## gallium vanadium oxide GaVO2 (No. 12)
r2SCAN+U results
shear modulus G: 78.0 GPa
Young's modulus E: 197 GPa
Poisson ratio (ν): 0.26
density: 5.51 g cm⁻³
bulk modulus B: 128 GPa
universal anisotropy index A^U: 0.69

## yttrium ruthenium boride Y2Ru5B4 (No. 69)
r2SCAN meta-GGA results
shear modulus G: 75.4 GPa
Young's modulus E: 201 GPa
Poisson ratio (ν): 0.33
density: 8.04 g cm⁻³
bulk modulus B: 197 GPa
universal anisotropy index A^U: 0.48

## barium palladium arsenide Ba6Pd2As (No. 12)
r2SCAN+rVV10 results
shear modulus G: 4.5 GPa
Young's modulus E: 12.1 GPa
Poisson ratio (ν): 0.34
density: 4.28 g cm⁻³
bulk modulus B: 12.3 GPa
universal anisotropy index A^U: 7.8

## Nb5W5Mo2 intermetallic (No. 12)
r2SCAN meta-GGA results
shear modulus G: 95.8 GPa
Young's modulus E: 255 GPa
Poisson ratio (ν): 0.33
density: 13.1 g cm⁻³
bulk modulus B: 248 GPa
universal anisotropy index A^U: 0.34

## RhTe6Br3 (R-3c)
r2SCAN+rVV10 results
shear modulus G: 9.5 GPa
Young's modulus E: 25.1 GPa
Poisson ratio (ν): 0.32
density: 5.96 g cm⁻³
bulk modulus B: 22.8 GPa
universal anisotropy index A^U: 4.1

## V2Au intermetallic (No. 12)
r2SCAN meta-GGA results
shear modulus G: 56.0 GPa
Young's modulus E: 150 GPa
Poisson ratio (ν): 0.34
density: 11.1 g cm⁻³
bulk modulus B: 153 GPa
universal anisotropy index A^U: 1.4

## Ho8CoIn3 intermetallic (No. 186)
r2SCAN meta-GGA results
shear modulus G: 34.1 GPa
Young's modulus E: 85.3 GPa
Poisson ratio (ν): 0.25
density: 9.02 g cm⁻³
bulk modulus B: 56.6 GPa
universal anisotropy index A^U: 0.27

## Y2Ni4As3P (P-4m2)
r2SCAN meta-GGA results
shear modulus G: 53.3 GPa
Young's modulus E: 142 GPa
Poisson ratio (ν): 0.33
density: 7.17 g cm⁻³
bulk modulus B: 137 GPa
universal anisotropy index A^U: 0.12